When CoIr (C2/m) is calculated with MACE-MPA-0 (machine-learned potential), the compression modulus is 274 GPa.

We ran optB88-vdW on WVC2 (Pmm2) (-1.5% biaxial strain in the (001) plane) and found that its V/N is 10 Å³/atom.